Calculated properties

Within DFT-r2SCAN, CdGeO3 perovskite in Pnma is found to have a calculated least direct gap of 1.92 eV.
Within DFT-r2SCAN, NaNi3O6 (sodium nickel oxide) in C2/m is found to have a largest atomic moment of 1.98 μB and a magnetisation of 0.30 T.
Within DFT-PBE, ClH3Mg2O3 in R-3m is found to have an energy of formation of -1.80 eV per atom. Experiment gives (Mg(OH)2)3MgCl2 (phase not stated) a formation enthalpy of -3462.2 kJ/mol (298 K).
Within DFT-r2SCAN, Cu2MoO5 in Cm is found to have a largest atomic moment of 0.60 μB and a magnetisation of 0.00 T.
K2O12P4Sr in I-4 was studied in DFT-HSE06, where its energy of formation equals -2.50 eV per atom.
Within r²SCAN+rVV10, La2PdSe4 (lanthanum palladium selenide) in P21/c is found to have an energy of formation of -1.78 eV per atom.
Within DFT-PBE, the Y-Co-In compound YCoIn5 in P4/mmm is found to have a volume of 22.6 Å³ per atom.
Cl2NbO in C2 was studied in DFT-PBE, where its density equals 3.07 g/cm³, its energy above competing phases equals -43 meV/atom and its cohesive energy equals 5.10 eV/atom.
the Hf-Ti-Ga-Al compound Hf3Ti5Ga2Al2 in P-3m1 was studied in DFT-r2SCAN, where its largest atomic moment equals 1.30 μB, its magnetisation equals 0.00 T, its size of the spin polarisation at Fermi level equals 0.0 % and its lead of parallel spins over the best other order equals -9 meV per magnetic atom.
CsKS (cesium potassium sulfide) in P63mc was studied in DFT-PBE, where its calculated least direct gap equals 2.48 eV.
Within HSEsol, KSnBr3 (potassium tin bromide) in Pnma is found to have a calculated least direct gap of 3.38 eV, a calculated band gap with spin-orbit coupling of 3.29 eV, a density of 4.16 g/cm³ and an energy above competing phases of 6 meV/atom.
NiPdO3 (nickel palladium oxide) in R-3 was studied in r²SCAN+rVV10, where its net moment equals 0.00 μB per atom.
Within r²SCAN+rVV10, Na2MgSc2S5 (sodium magnesium scandium sulfide) in R3m is found to have a net moment of 0.00 μB per atom.
Within DFT-PBE, the Y-U-Os compound Y3UOs4 in Im-3m is found to have an energy of formation of -0.08 eV per atom.
CrCl (chromium chloride) in C2/m was studied in r²SCAN+rVV10, where its net moment equals 0.00 μB per atom.
Within r²SCAN+rVV10, AgAuIn2Te4 (silver gold indium telluride) in P-42m is found to have a volume of 33.5 Å³ per atom.
Within DFT-r2SCAN, Ba2F5IMn in Immm is found to have a volume of 20.1 Å³ per atom.
Within DFT-PBE, NdTl in I41/amd (remark: 4f moments left out) is found to have a net moment of 0.00 μB per atom.
Within G0W0@r²SCAN (with r²SCAN's spin-orbit coupling added), Br2ClCsSr in Cmcm is found to have a calculated least direct gap by G0W0 with spin-orbit coupling of 7.52 eV and a calculated excess of the least direct gap over the band gap by G0W0 with spin-orbit coupling of 0.00 eV.
GdAlWO6 (gadolinium aluminum tungsten oxide) in P-31c was studied in DFT-HSE06, where its net moment equals 0.78 μB per atom.
the W-Re-Be compound W2Re3Be in P63/mmc was studied in DFT-r2SCAN, where its density equals 18.00 g/cm³, its cohesive energy equals 6.93 eV/atom and its states at Fermi level equals 1.22 per eV per atom.
AsCoLiO4 in Pc was studied in DFT-PBE, where its largest atomic moment equals 2.36 μB, its magnetisation equals 0.00 T and its lead of parallel spins over the best other order equals -6 meV per magnetic atom.
Within DFT-r2SCAN, Be7P2Se4 in P-4m2 is found to have a density of 3.61 g/cm³, an energy above competing phases of 6 meV/atom and a cohesive energy of 4.04 eV/atom.
Within DFT-r2SCAN, beta-B4MnO7 is found to have a largest atomic moment of 4.19 μB, a magnetisation of 0.00 T and a lead of parallel spins over the best other order of -3 meV per magnetic atom.
the Hf-Tc-Ir compound Hf2TcIr in Fm-3m was studied in DFT-r2SCAN, where its volume equals 17.1 Å³ per atom.
YScO3 (yttrium scandium oxide) in R32 was studied in DFT-r2SCAN, where its density equals 4.62 g/cm³, its energy above competing phases equals 75 meV/atom and its cohesive energy equals 7.13 eV/atom. When YScO3 (perovskite, Pnma) is measured, the density is 4.931 g/cm³ (from unit-cell volume).
BrClCr2Se2 in P3m1 was studied in r²SCAN+rVV10, where its volume equals 22.1 Å³ per atom.
BCuF6 in C2/m was studied in DFT-r2SCAN, where its volume equals 12.0 Å³ per atom.
Within DFT-r2SCAN, F12LuSb3 in Cm is found to have a density of 5.35 g/cm³, an energy above competing phases of 54 meV/atom and a cohesive energy of 4.31 eV/atom.
Within r²SCAN+rVV10, Cs4CoH6 (cesium cobalt hydride) in Im-3m is found to have a volume of 27.2 Å³ per atom.
I3Li4S2Sb in P21 was studied in r²SCAN+D4, where its density equals 3.89 g/cm³ and its energy above competing phases equals 40 meV/atom.
Within DFT-PBE, B2F4O2Sr in P21/c is found to have a volume of 13.0 Å³ per atom.